First-principles data

SnSi₄Te₄Se(101̄7) (space group R3m, rhombohedral)
functional: r²SCAN+rVV10
surface energy σ: 0.4 J/m^2

SrAu2SnS4 (space group C2221), (001) surface
functional: r2SCAN
surface energy σ: 0.3 J/m^2

HfSe₃ (hafnium triselenide) (space group P2₁/m, monoclinic), (001) slab
functional: r²SCAN+D4
surface energy σ: 0.1 J/m^2

NdSbSe(111) (space group Pnma, orthorhombic)
functional: r2SCAN
surface energy σ: 0.7 J/m^2

NiFe₂B(301) (space group I4̄, tetragonal)
functional: r2SCAN
surface energy σ: 2.6 J/m^2

CaRh3B2 (space group P6/mmm), (30-31) surface
functional: r2SCAN
surface energy σ: 2.0 J/m^2

full-Heusler TlNa₂Sb(110)
functional: r²SCAN+rVV10
surface energy σ: 0.5 J/m^2

Gd₂CN₃I(130) (space group Cmmm, orthorhombic)
functional: r2SCAN
surface energy σ: 0.8 J/m^2

ZrSb₂ (zirconium diantimonide) (space group Pnnm, orthorhombic), (010) slab
functional: r2SCAN
surface energy σ: 0.9 J/m^2

N₆SO₂(110) (space group C2/c, monoclinic)
functional: r²SCAN+rVV10
remark: perhaps lowered by a distortion
surface energy σ: 0.1 J/m^2

InHg₂Br(151) (space group Cmcm, orthorhombic)
functional: r²SCAN+rVV10
remark: perhaps lowered by a distortion
surface energy σ: 0.3 J/m^2

WBaO₃(310) (space group Pm3̄m, cubic)
functional: r²SCAN+rVV10
surface energy σ: 1.5 J/m^2